Simulation summary

The beryllium–chlorine complex (Be_Si–Cl_C) in 4H-silicon carbide [P63mc, No. 186] (4H polytype, charge 0, spin 1/2, on the hexagonal site of C and the quasi-cubic site of Si, about C1 symmetry, nucleus: C with 4 Si at 1.83 to 1.90 Å, 1.83 Å from the atom with the most spin, the higher in isotropic coupling's size of 2 such) was studied in hybrid DFT (HSE06), where its smallest-magnitude principal value of the ¹³C hyperfine tensor equals 23.6 MHz, its A(¹³C) principal value (second largest in magnitude) equals 23.8 MHz, its ¹³C hyperfine tensor eigenvalue with the largest absolute value equals 30.1 MHz and its part of the ¹³C hyperfine constant a_iso due to core-electron spin polarization equals -0.34 MHz.